DFT results

According to r²SCAN ΔSCF, titanium-site bismuth (Bi(Ti)) in anatase TiO2 (charge -1, atom: Bi with 6 O at 2.17 to 2.30 Å, part of the defect) (remark: such values missed their lab check, which had only other elements; the frozen core may make Bi's shifts too large) has a Bi 4f core-level binding energy shift relative to substitutional Bi on the Ti site in charge state +1 of -1.10 eV, a Bi 4f BE shift due to initial-state effects, relative to the Bi-on-Ti defect at q = +1 of -1.15 eV and a Bi 4f XPS shift due to final-state effects (referenced to bismuth substituting for titanium in the +1 charge state) of 0.05 eV.